Computed values

At the DFT (PBEsol) level, a neutral O vacancy (site 1 of 2) in Sc2InAlO6 (R3) (40-atom cell, from the pure elements) shows a defect formation energy of 5.6 eV. According to DFT (r2SCAN), FeB-type HfSi (Pnma) (remark: doubtful: it includes the strain energy of another functional's geometry) has an energy of formation of -0.9 eV per atom. Measurements on HfSi (Pnma) find a formation enthalpy of -34 kcal/mol (298 K, listed as formation energy). According to optB86b-vdW, Cl substituting for S (site 3 of 3) in TaWS3Te (P3m1) (16.7% Cl) (remark: doubtful) has a density of states within about 0.4 eV of the Fermi level of 0.217 states/eV per atom. According to r2SCAN+D3(BJ), Mg3RuC4 (Immm) has an energy of formation of 0.1 eV per atom. At the DFT (PBEsol) level, the point defect Va_W^{0} (6-fold site) in CdZnW2O8 (#3) (24 atoms per supercell) shows a mean outward shift of the defect site's first shell of neighbours of 0.240 Å and a largest shift of a host atom of 0.425 Å. At the DFT (PBE) level, the (010) ordered Hf0.5Ti0.5Si surface (#26) (slab thickness = 15.4 Å) shows a work function of 3.9 eV. According to WC, the (110) ZrPtGe surface (#216) (slab thickness = 8.7 Å) (remark: doubtful: the gap is so narrow that the bands may be crossed or inverted) has a calculated band gap of 0.0 eV. According to hybrid DFT (HSE06), the point defect Va_Al^{0} (next to 3 C and 2 O) in Al2CO (#187) (32 atoms per supercell) (remark: doubtful) has a net spin moment of the cell of 0.500 μB and a largest spin moment on one atom of 0.063 μB.